Computed values

With SevenNet-0 (machine-learned potential), we obtain for CrTiAs2 [P-3m1] a formation energy of -0.6 eV/atom. With PET-MAD-S 1.6 (machine-learned potential), we obtain for MgAg2SnSe4 [I-4] a formation energy of -0.6 eV/atom. With hybrid DFT (HSE06), we obtain for Cs3Nb2BiO9 [P-3m1] a formation energy of -1.8 eV/atom. Calculations on CdIn2Se2Te2 [C2] with PET-MAD-S 1.6 (machine-learned potential) yield a formation energy of -0.6 eV/atom. Calculations on Cs4Au2PAs [Amm2] with DFT (r2SCAN) yield a formation energy of -0.6 eV/atom. Calculations on ordered Li3Sb0.5As0.5 [P-6m2] (superlattice period 1 + 1) with PET-OMAD-S (machine-learned potential) yield a formation energy of -0.7 eV/atom. With r2SCAN+SOC, we obtain for Cu2ZnIn2Se5 [Cm] (remark: doubtful: it includes the strain energy of another functional's geometry) a formation energy of -0.6 eV/atom. With r2SCAN+SOC, we obtain for SrAgSi [P63/mmc] a formation energy of -0.4 eV/atom. Calculations on BaSrPb2Br8 [P-1] with r2SCAN+rVV10+SOC yield a formation energy of -1.9 eV/atom. Calculations on TiHf3S5Se3 [P3m1] with optPBE-vdW yield a formation energy of -1.5 eV/atom. With mBEEF, we obtain for MgHf3N4 [Pm-3m] a formation energy of -1.8 eV/atom. Calculations on ZrTi3N2S2 [P3m1] with r2SCAN-L yield a formation energy of -1.7 eV/atom. With DFT (r2SCAN), we obtain for Mg5CdSe6 [P31m] a formation energy of -1.4 eV/atom. Calculations on SrPdSb [P-6m2] with MACE-MPA-0 (machine-learned potential) yield a formation energy of -0.9 eV/atom. Calculations on WIrCu [P4/nmm] with DFT (r2SCAN) yield a formation energy of 0.0 eV/atom. With DFT-PBEsol, we obtain for Rb2ScInI4Br2 [P-1] a formation energy of -1.5 eV/atom.